Calculated properties

Calculations on Mo$_{3}$WS$_{8}$ (P-6m2, hexagonal) with rVV10 (remark: doubtful: it includes the strain energy of another functional's geometry) yield a formation energy of -0.94 eV atom⁻¹. Calculations on TaTiN$_{2}$ (Imm2, orthorhombic) with r²SCAN (remark: doubtful: it includes the strain energy of another functional's geometry) yield a formation energy of -1.47 eV atom⁻¹. Calculations on GeC (Cm) with LAK (remark: doubtful: it includes the strain energy of another functional's geometry) yield a formation energy of 0.91 eV atom⁻¹. Calculations on Zr$_{2}$Sn$_{3}$Al$_{3}$ (P-4m2, tetragonal) with GGA-PBE yield a formation energy of -0.19 eV atom⁻¹. Calculations on Ag2Li2Ta3NbO12 (R3) with GGA-PBE (remark: doubtful: it includes the strain energy of another functional's geometry) yield a formation energy of -2.27 eV atom⁻¹. With DFT-LDA, we obtain for ScInO$_{3}$ (R32, rhombohedral) (remark: doubtful: it includes the strain energy of another functional's geometry) a formation energy of -2.90 eV atom⁻¹. Calculations on Li$_{2}$TaNbO$_{6}$ (R3, rhombohedral) with r²SCAN (remark: doubtful: it includes the strain energy of another functional's geometry) yield a formation energy of -2.84 eV atom⁻¹. With GGA-PBEsol, we obtain for Sr$_{2}$SbF (P4/mmm, tetragonal) a formation energy of -2.08 eV atom⁻¹.